[r2SCAN] IrO3 (Im-3): largest atomic moment = 0.56 μB, magnetisation = 0.41 T, size of the spin polarisation at Fermi level = 4 %, lead of parallel spins over the best other order = 23.2 meV per magnetic atom
[r2SCAN+rVV10] YIn30MoSe40S8 (P1) (remark: the magnetic order is undecided): largest atomic moment = 1.98 μB, magnetisation = 0.02 T, lead of parallel spins over the best other order = 0.0 meV per magnetic atom
[r2SCAN] Co15Ga17 (I4/mmm) (remark: the magnetic order is undecided): largest atomic moment = 1.06 μB, magnetisation = 0.04 T, size of the spin polarisation at Fermi level = 10 %
[r2SCAN] Na2BiCu4O8 (P2/c): largest atomic moment = 0.58 μB, magnetisation = 0.00 T, lead of parallel spins over the best other order = -24 meV per magnetic atom